DFT results

crystal, case, functional, remark, result
α-aluminum oxide, "nearest-neighbor Ga_{Al}–V_{O} pair, charge -1, spin 1/2, about C1 symmetry, nucleus: O with 4 Al at 1.83 to 2.00 Å, 2.9 Å from the atom with the most spin", HSE, -, ¹⁷O HFC principal value Aii (lowest in magnitude) -34.1 MHz; ¹⁷O principal hyperfine coupling constant (middle by magnitude) -34.2 MHz; principal component of A(¹⁷O) with the largest absolute value -46.2 MHz; core spin-polarisation contribution to A_iso(¹⁷O) 2.53 MHz
amorphous Ga-Zn-O with Ga:Zn = 2:1, "Ga atom (with a share of the trapped electrons; neighbours O at 1.85, 1.92 and 1.97 Å; nearest metal Ga at 2.37 Å; 1.68 Å from the defect) at an O vacancy (charge 0; the missing O was bonded to 3 Ga; nearest metals Ga at 1.6 Å, Ga at 1.7 Å, Zn at 3.4 Å, Zn at 3.4 Å and Ga at 3.5 Å)", r²SCAN, such values missed their lab check; a learned potential made the glass; includes a lasting rearrangement of the glass, NQCC C_Q for Ga-71 -26.5 MHz; asymmetry parameter η of the electric field gradient tensor 0.06